According to harmonic transition-state theory on r2SCAN+rVV10//rev-vdW-DF2, the reaction Ru(chd)(CO)2* → Ru(chd)(CO)* + CO* on Ru(0001) (chd: 1,3-cyclohexadiene) (remark: the same calculation in rev-vdW-DF2 missed its lab check on barriers) has a log10 of the forward rate constant in s⁻¹ (200 °C) of 9.0, a log10 of the forward rate constant in s⁻¹ (300 °C) of 9.8, a log10 of the forward rate constant in s⁻¹ (400 °C) of 10.3 and a log10 of the backward rate constant in s⁻¹ (300 °C, per site at unit coverages) of 6.7.
According to harmonic transition-state theory on rev-vdW-DF2, the SiH$_{3}$CH$_{3}$* fragmentation step giving CH$_{3}$* + SiH$_{3}$* on an Mo(110) slab (remark: this method missed its lab check on barriers; it probably has a faster way to split) has a log10 of the forward rate constant in s⁻¹ (200 °C) of 8.2, a log10 of the forward rate constant in s⁻¹ (300 °C) of 9.1, a log10 of the forward rate constant in s⁻¹ (400 °C) of 9.7, a log10 of the backward rate constant in s⁻¹ (300 °C, per site at unit coverages) of 3.8 and a log10 of the reaction probability per collision from the gas (300 °C) of 0.0.